At the r²SCAN level, Mg₂Zn₂S₃Se (P3m1) (+2.4% biaxial strain in the (10-10) plane) shows an electron effective mass of 0.22 m_e.
According to PBEsol, Y₂Sc₃In₂N₇ (R3m) (-0.5% biaxial strain in the (0001) plane) has a strain normal to the (0001) plane of 0.275 %.